First-principles data

a-In-Zn-O (cation ratio In:Zn = 5:1), O vacancy holding two H (charge +1; as two H on metals; the missing O was bonded to 3 In; nearest metals In at 2.1 Å, In at 2.1 Å, In at 2.2 Å, Zn at 3.3 Å and Zn at 3.4 Å) by r2SCAN (remark: not checked against measurements; a learned potential made the glass; the structure isn't a minimum in HSE06; this form is never the stable one in HSE06) -> standard deviation of the whole ESR pattern from In, Ga and H hyperfine splittings 18.1 mT, standard deviation of the whole ESR pattern from In, Ga and H hyperfine splittings (without the nucleus that adds most) 13.3 mT, participation ratio of the spin (as a share of a cell of about 170 atoms) 0.036
amorphous In-Zn oxide (In:Zn = 2:1), interstitial H (charge 0; as H on metal; nearest metals Zn at 1.7 Å, Zn at 2.4 Å, In at 2.8 Å, In at 3.1 Å and Zn at 3.2 Å) by HSE06 on r²SCAN geometries (remark: not checked against measurements; a learned potential made the glass; the structure isn't a minimum in HSE06; this form is never the stable one in HSE06) -> standard deviation of the whole ESR pattern from In, Ga and H hyperfine splittings 19.5 mT, standard deviation of the whole ESR pattern from In, Ga and H hyperfine splittings (without the nucleus that adds most) 7.0 mT, participation ratio of the spin (as a share of a cell of about 170 atoms) 0.029
amorphous In-Ga-Zn-O (In:Ga:Zn = 1:1:2), O vacancy holding one H (charge 0; as H on metal; the missing O was bonded to 1 In, 1 Ga and 2 Zn; nearest metals Zn at 1.9 Å, Ga at 2.0 Å, In at 2.1 Å, Zn at 2.3 Å and Zn at 3.4 Å) by HSE06 on r²SCAN geometries (remark: not checked against measurements; a learned potential made the glass; it may ionize in a larger cell; this form is never the stable one in HSE06) -> standard deviation of the whole ESR pattern from In, Ga and H hyperfine splittings 266.4 mT, standard deviation of the whole ESR pattern from In, Ga and H hyperfine splittings (without the nucleus that adds most) 12.6 mT, participation ratio of the spin (as a share of a cell of about 160 atoms) 0.053
amorphous In-Ga-Zn-O (In:Ga:Zn = 10:1:1), O vacancy holding one H (charge 0; as H on metal; the missing O was bonded to 4 In; nearest metals In at 1.9 Å, In at 2.3 Å, Zn at 2.6 Å, In at 2.8 Å and In at 2.9 Å) by HSE06 on r²SCAN geometries (remark: not checked against measurements; a learned potential made the glass; it may ionize in a larger cell; this form is never the stable one in HSE06) -> standard deviation of the whole ESR pattern from In, Ga and H hyperfine splittings 338.5 mT, standard deviation of the whole ESR pattern from In, Ga and H hyperfine splittings (without the nucleus that adds most) 152.0 mT, participation ratio of the spin (as a share of a cell of about 180 atoms) 0.044
amorphous In-Ga-Zn-O (In:Ga:Zn = 2:3:1), O vacancy holding one H (charge 0; as H on metal; the missing O was bonded to 2 In and 2 Ga; nearest metals In at 1.7 Å, Zn at 1.8 Å, Ga at 2.2 Å, Ga at 3.2 Å and Ga at 3.6 Å) by HSE06 on r²SCAN geometries (remark: not checked against measurements; a learned potential made the glass; it may ionize in a larger cell; this form is never the stable one in HSE06) -> standard deviation of the whole ESR pattern from In, Ga and H hyperfine splittings 190.0 mT, standard deviation of the whole ESR pattern from In, Ga and H hyperfine splittings (without the nucleus that adds most) 28.3 mT, participation ratio of the spin (as a share of a cell of about 170 atoms) 0.046
amorphous InGaZnO4 (cooled at 270 K/ps), O vacancy holding one H (charge 0; as H on metal; the missing O was bonded to 2 In and 2 Zn; nearest metals Zn at 1.7 Å, Zn at 1.7 Å, In at 2.7 Å, Ga at 3.0 Å and In at 3.2 Å) by r2SCAN (remark: not checked against measurements; a learned potential made the glass; the structure isn't a minimum in HSE06; it may ionize in a larger cell; this form is never the stable one in HSE06) -> standard deviation of the whole ESR pattern from In, Ga and H hyperfine splittings 584.8 mT, standard deviation of the whole ESR pattern from In, Ga and H hyperfine splittings (without the nucleus that adds most) 17.4 mT, participation ratio of the spin (as a share of a cell of about 170 atoms) 0.035
amorphous In-Ga-Zn-O (In:Ga:Zn = 2:1:2), O vacancy holding one H (charge 0; as H on metal; the missing O was bonded to 2 In and 2 Zn; nearest metals Zn at 1.9 Å, In at 2.1 Å, In at 2.3 Å, Zn at 2.4 Å and Ga at 2.7 Å) by LAK on r²SCAN geometries (remark: not checked against measurements; a learned potential made the glass; it may ionize in a larger cell; this form is never the stable one in HSE06) -> standard deviation of the whole ESR pattern from In, Ga and H hyperfine splittings 106.0 mT, standard deviation of the whole ESR pattern from In, Ga and H hyperfine splittings (without the nucleus that adds most) 11.4 mT, participation ratio of the spin (as a share of a cell of about 160 atoms) 0.039
a-Ga-Zn-O (cation ratio Ga:Zn = 1:1), O vacancy holding two H (charge +1; as two H on metals; the missing O was bonded to 2 Ga and 1 Zn; nearest metals Ga at 2.0 Å, Zn at 2.0 Å, Ga at 2.4 Å, Zn at 3.1 Å and Ga at 3.2 Å) by HSE06 on r²SCAN geometries (remark: not checked against measurements; a learned potential made the glass; the structure isn't a minimum in HSE06; this form is never the stable one in HSE06) -> standard deviation of the whole ESR pattern from In, Ga and H hyperfine splittings 14.2 mT, standard deviation of the whole ESR pattern from In, Ga and H hyperfine splittings (without the nucleus that adds most) 8.9 mT, participation ratio of the spin (as a share of a cell of about 160 atoms) 0.045
a-Ga-Zn-O (cation ratio Ga:Zn = 2:1), interstitial H (charge 0; as H on metal; nearest metals Zn at 1.7 Å, Zn at 2.8 Å, Ga at 3.2 Å, Ga at 3.3 Å and Ga at 3.4 Å) by r2SCAN (remark: not checked against measurements; a learned potential made the glass; this form is never the stable one in HSE06) -> standard deviation of the whole ESR pattern from In, Ga and H hyperfine splittings 17.3 mT, standard deviation of the whole ESR pattern from In, Ga and H hyperfine splittings (without the nucleus that adds most) 0.6 mT, participation ratio of the spin (as a share of a cell of about 170 atoms) 0.026
amorphous In-Ga-Zn-O (In:Ga:Zn = 1:4:1), interstitial H (charge 0; as a hydroxyl; nearest metals Ga at 2.1 Å, Ga at 2.4 Å, Zn at 2.4 Å, Ga at 2.6 Å and Ga at 3.3 Å) by LAK on r²SCAN geometries (remark: not checked against measurements; a learned potential made the glass; it may ionize in a larger cell; this form is never the stable one in HSE06) -> standard deviation of the whole ESR pattern from In, Ga and H hyperfine splittings 87.5 mT, standard deviation of the whole ESR pattern from In, Ga and H hyperfine splittings (without the nucleus that adds most) 7.2 mT, participation ratio of the spin (as a share of a cell of about 170 atoms) 0.032
amorphous Ga2O3, interstitial H (charge 0; as a hydroxyl; nearest metals Ga at 2.1 Å, Ga at 2.5 Å, Ga at 2.6 Å, Ga at 3.0 Å and Ga at 3.0 Å) by HSE06 on r²SCAN geometries (remark: not checked against measurements; a learned potential made the glass; it may ionize in a larger cell; this form is never the stable one in HSE06) -> standard deviation of the whole ESR pattern from In, Ga and H hyperfine splittings 107.7 mT, standard deviation of the whole ESR pattern from In, Ga and H hyperfine splittings (without the nucleus that adds most) 7.9 mT, participation ratio of the spin (as a share of a cell of about 180 atoms) 0.026
amorphous In-Ga-Zn-O (In:Ga:Zn = 3:1:1), O vacancy (charge +1; the missing O was bonded to 3 In and 1 Ga; nearest metals Ga at 1.7 Å, In at 2.2 Å, In at 2.5 Å, In at 2.9 Å and In at 3.4 Å) by r2SCAN (remark: not checked against measurements; a learned potential made the glass; this form is never the stable one in HSE06) -> standard deviation of the whole ESR pattern from In, Ga and H hyperfine splittings 199.0 mT, standard deviation of the whole ESR pattern from In, Ga and H hyperfine splittings (without the nucleus that adds most) 32.7 mT, participation ratio of the spin (as a share of a cell of about 170 atoms) 0.058